DFT results

With vdW-DF-cx, we obtain for CuCo (space group C2/m) (remark: doubtful: it includes the strain energy of another functional's geometry) an E_form of 0.16 eV atom⁻¹.
Calculations on GaAuGeSe4 (space group I-4) with PBE yield an E_form of -0.32 eV atom⁻¹.
Calculations on a 2D slab of Mo3WO12 (space group Cm) (1L nanosheet) with LDA yield an E_form of -2.23 eV atom⁻¹.
With MACE-MPA-0 (machine-learned potential), we obtain for Ga3InSb4 (space group Pmm2) an E_form of -0.15 eV atom⁻¹.
Calculations on TiZrHfSiO8 (space group Imm2) with LAK (remark: doubtful: it includes the strain energy of another functional's geometry) yield an E_form of -3.37 eV atom⁻¹.
Calculations on BiK4SbO5 (space group Amm2) with optB88-vdW yield an E_form of -1.56 eV atom⁻¹.
With LDA, we obtain for NbTaPdS6 (space group Cm) an E_form of -1.07 eV atom⁻¹.
With PBEsol, we obtain for CuPt-ordered GaInP2 an E_form of -0.15 eV atom⁻¹.
With PBEsol, we obtain for In2PSb (space group R3m) an E_form of -0.08 eV atom⁻¹.
With LDA, we obtain for GaInAlSe2S (space group Cm) (remark: doubtful: it includes the strain energy of another functional's geometry) an E_form of -0.63 eV atom⁻¹.
Calculations on K3Ag (space group Pm-3m) with RPBE yield an E_form of 0.07 eV atom⁻¹.
Calculations on Sn3SiGe4 (space group P-43m) with optB88-vdW yield an E_form of 0.08 eV atom⁻¹.
With PBE, we obtain for InVMnB2 (space group C2/m) (remark: doubtful) an E_form of -0.25 eV atom⁻¹.
Calculations on MoTiN2 (space group P-3m1) with PBE yield an E_form of -1.04 eV atom⁻¹.
With PET-MAD-S 1.6+D3(BJ) (machine-learned potential), we obtain for AlScGa2Se6 (space group R3) an E_form of -0.94 eV atom⁻¹.
With SevenNet-l3i5 (machine-learned potential), we obtain for Ga2AlInO6 (space group R3) an E_form of -2.02 eV atom⁻¹.
Calculations on SnGeSi6O16 (space group C2) with SevenNet-0 (machine-learned potential) yield an E_form of -2.50 eV atom⁻¹.
With PET-OMat-S (machine-learned potential), we obtain for MoGe2 (space group Pnma) an E_form of -0.10 eV atom⁻¹.
Calculations on Mo2S2SeTe (space group Pm) with PBE+D3(BJ) yield an E_form of -0.72 eV atom⁻¹.
Calculations on HfCaO2F2 (space group R3m) with SevenNet-0+D3(BJ) (machine-learned potential) yield an E_form of -3.65 eV atom⁻¹.
With vdW-DF2, we obtain for Li3AgH4F8 (space group R-3m) an E_form of -2.24 eV atom⁻¹.
With LDA, we obtain for vacancy-ordered double perovskite TiRb2Cl6 an E_form of -2.18 eV atom⁻¹. When TiRb2Cl6 (Fm-3m) is measured, the formation enthalpy is -2.035 eV/atom.
Calculations on Ba7Ga4As9 (space group Pmmn) with r2SCAN (remark: doubtful: it includes the strain energy of another functional's geometry) yield an E_form of -1.11 eV atom⁻¹.
Calculations on Zn4TeSeO2 (space group P-42m) with PBE yield an E_form of -0.77 eV atom⁻¹.
With SevenNet-0+D3(BJ) (machine-learned potential), we obtain for ZnCdTe2 (space group P3m1) an E_form of -0.37 eV atom⁻¹.
Calculations on scotlandite (PbSO3) with optB88-vdW yield an E_form of -1.42 eV atom⁻¹. In the lab, PbSO3 (phase not stated) shows a formation enthalpy of -669.9 kJ/mol, or -1.389 eV/atom (298 K).
With LDA, we obtain for BiMnSbTe4 (space group R3m) an E_form of -0.10 eV atom⁻¹.
With PET-MAD-S 1.6+D3(BJ) (machine-learned potential), we obtain for W2S3Se (space group Pm) an E_form of -0.92 eV atom⁻¹.
Calculations on MoTi4N5 (space group C2/m) with PBEsol yield an E_form of -1.63 eV atom⁻¹.
With SevenNet-l3i5+D3(BJ) (machine-learned potential), we obtain for N-phase NbNaO3 an E_form of -2.46 eV atom⁻¹. Experimentally, NbNaO3 (Pbcm) has a formation enthalpy of -1315.9 kJ/mol, or -2.7277 eV/atom (298 K).
With SCAN, we obtain for Zr3C (space group P6_322) (remark: doubtful: it includes the strain energy of another functional's geometry) an E_form of -0.48 eV atom⁻¹.
With BLYP, we obtain for Li4CdP2 (space group R-3m) an E_form of -0.67 eV atom⁻¹.